Computed values

a-Ti<sub>0.50</sub>Si<sub>0.50</sub>/Si contact with Si-site S in the film (wide sample #9, site #1, neighbors 2 × Ti, 2 × Si) by HSE06 + SOC → impurity segregation energy from the bulk -2.34 eV, change in electron Schottky barrier height -0.127 eV
Be diffusing in a-SiO<sub>2</sub> along the O-Si⁴⁺-O path (model E, site 141, Si-O-Si bond angles of 164° and 120°) by HSE06 (VASP, on a learned potential's structure) → E<sub>f</sub> (relative to the atom in c-Si) 0.573 eV, E<sub>m</sub> 1.13 eV
sulfur dopant replacing germanium at site 7 of plane 1, next to 3 Ti, 2 Ge and 1 Si atoms, in an amorphous Ti<sub>0.50</sub>(Si,Ge)0.50 contact to Si<sub>0.5</sub>Ge<sub>0.5</sub> (wide sample 3) by a tunnelling model on HSE06 + SOC → log₁₀(ρ<sub>c</sub> in Ω·cm²) -8.85
indium impurity occupying silicon site 1 in plane 4, surrounded by 4 Si, at an amorphous Ti<sub>0.50</sub>Si<sub>0.50</sub> contact on silicon (sample 11) by a tunnelling model on HSE06 (our DFT code, unrelaxed) → log₁₀(ρ<sub>c</sub> in Ω·cm²) -9.20
Mo Σ9(221) grain boundary by PET-MAD (a learned potential, grain ang: 20, relaxed ang: 15) → grain boundary energy 2.00 J/m², excess volume 0.197 Å
Ge migration along O-Pb-O with Pb substituting for Si⁴⁺ at a rough Si(001)/SiO<sub>2</sub> interface (around site 25, Si-O-Si angles 146° and 135°) by PET-MAD (a learned potential) → E<sub>f</sub> (relative to the atom in c-Si) -2.57 eV, total-energy change for the migration step 2.52 eV
C migration along Se–Si⁴⁺–O (Se substituting for O) at the Si(001)/SiO<sub>2</sub> interface under -6.0% strain (model B, around site 13, Si–O–Si angles 138° and 131°) by r2SCAN (CP2K, on a learned potential's structure, mesh: 2, spin orbit: False) → E<sub>f</sub> (relative to the atom in c-Si) 3.90 eV, total-energy change for the migration step 1.12 eV
substitutional Sn on Si site 4 (1 Ti and 4 Si neighbors) in layer 2 of the a-Ti<sub>0.62</sub>Si<sub>0.38</sub>/Si interface (sample 2) by PET-MAD (a learned potential, unrelaxed) → impurity segregation energy from the bulk -0.44 eV